HSE06 on r2SCAN+rVV10 geometries run on planar-constrained hexagonal h-AlN with 12.5% of the cations replaced by Sr and 12.5% by Hf, stress-free, one quasi-random Al36Sr6Hf6N48 cell (remark: this method missed its lab check) finished: computed band gap (counting any defect levels) = 3.17 eV
r2SCAN+rVV10 run on (001) surface of SnF4, reaction Sn* + 4 F* + 2 Hdmae(g) → Sn vacancy + SnF2(dmae)2(g) + 2 HF(g) (dmae = 2-dimethylaminoethoxide) at a top Sn atom (originally bonded to 6 F), 1.65 nm² cell (remark: this method missed its lab check on which materials etch) finished: overall reaction energy per atom removed = 3.21 eV